DFT results

r2SCAN on HSE06 geometries gives Al on Sn's site next to Nb on Sn's site in rutile SnO2 (P42/mnm) (charge +1, spin 1/2, about Cs symmetry, nucleus: Sn with 6 O at 2.03 to 2.25 Å, 2.25 Å from the atom with the most spin) a net spin on the atom (in its Voronoi cell) of -0.007 electrons.

DD-PBE0 on HSE06 geometries predicts that Pb at the Hf position (Pb$_\text{Hf}$) in monoclinic HfO$_2$ (No. 14) (charge -1, spin 1/2, about C1 symmetry, nucleus: Hf with 7 O at 1.99 to 2.25 Å, 3.93 Å from the atom with the most spin) (remark: this charge is never the stable one) has a net spin on the atom (in its Voronoi cell) of 0.008 electrons.

r2SCAN on HSE06 geometries predicts that a Ga–S defect pair (Ga$_\text{Si}$–S$_\text{C}$) in 4H-SiC (4H polytype, charge 0, spin 1/2, on the hexagonal site of C and the hexagonal site of Si, about C1 symmetry, nucleus: C with 4 Si at 1.84 to 1.89 Å, 1.84 Å from the atom with the most spin) (remark: may not be the lowest state of this charge; the cell is far too small for this state; sensitive to the k-mesh) has a net spin on the atom (in its Voronoi cell) of 0.015 electrons.

DD-PBE0 on HSE06 geometries predicts that a Sr–Ta defect pair (Sr$_\text{Hf}$–Ta$_\text{Hf}$) in ordered Hf$_{0.5}$Zr$_{0.5}$O$_2$ (No. 7) (polar orthorhombic phase, Hf and Zr in alternate (001) planes, charge 0, spin 1/2, about C1 symmetry, nucleus: Sr with 8 O at 2.32 to 3.05 Å, part of the defect, 2.33 Å from the atom with the most spin) (remark: this charge is never the stable one) has a net spin on the atom (in its Voronoi cell) of 0.021 electrons.

r2SCAN on HSE06 geometries gives a Mg–O defect pair (Mg$_\text{C}$–O$_\text{C}$) in diamond (C) (charge +2, spin 1, about C3v symmetry, nucleus: C with 4 C at 1.53 to 1.54 Å, 3.71 Å from the atom with the most spin, mean of 6 alike) a net spin on the atom (in its Voronoi cell) of 0.011 electrons.

PBEsol on HSE06 geometries predicts that Ir at the Si position (Ir$_\text{Si}$) in zinc blende Si$_{0.5}$Ge$_{0.5}$ (an ordered alloy, charge 0, spin 1/2, about C3v symmetry, nucleus: Ge with 1 Ir at 2.39 Å and 3 Si at 2.39 Å, 2.39 Å from the atom with the most spin) has a net spin on the atom (in its Voronoi cell) of 0.104 electrons.

r2SCAN on HSE06 geometries predicts that Os at the Si position (Os$_\text{Si}$) in α-quartz SiO$_2$ (charge +2, spin 1, about C2 symmetry, nucleus: Os with 4 O at 1.77 to 1.78 Å, part of the defect and with the most spin) (remark: the ground state is unsure) has a net spin on the atom (in its Voronoi cell) of 1.068 electrons.

PBEsol on HSE06 geometries gives Au on Ti's site in tetragonal SrTiO3 (I4/mcm) (charge -2, spin 1/2, about C1 symmetry, nucleus: Ti with 6 O at 1.84 to 2.09 Å, 3.92 Å from the atom with the most spin) (remark: this charge is never the stable one; some of the distortion may be the host's own) a net spin on the atom (in its Voronoi cell) of 0.025 electrons.